First-principles data

compound & space group & case & theory & result \\
\hline
LiAgGa$_{2}$S$_{4}$ & I-42m, #121 & (001)-plane biaxial strain: -1.2% & PET-OMat-S+D3(BJ) (machine-learned potential) & strain energy 1.619 meV/atom; mean in-plane stress σ$_{∥}$ (positive = tensile) -1.062 GPa \\
ordered ZnSe$_{0.5}$Te$_{0.5}$ & R3m, #160 & (0001)-plane biaxial strain: +1% & PET-OMat-S (machine-learned potential) & strain energy 1.677 meV/atom; mean in-plane stress σ$_{∥}$ (positive = tensile) 0.977 GPa \\
V$_{3}$C$_{2}$F & P-4m2, #115 & (001)-plane biaxial strain: -2.4% & PET-OMat-S (machine-learned potential) & strain energy 13.96 meV/atom; mean in-plane stress σ$_{∥}$ (positive = tensile) -8.673 GPa \\
HfWO$_{4}$ & P2$_{1}$/c, #14 & [010] axis strained by +1%, remaining dimensions unchanged & MACE-MPA-0 (machine-learned potential) & strain energy 0.832 meV/atom; tension-positive uniaxial stress 2.131 GPa \\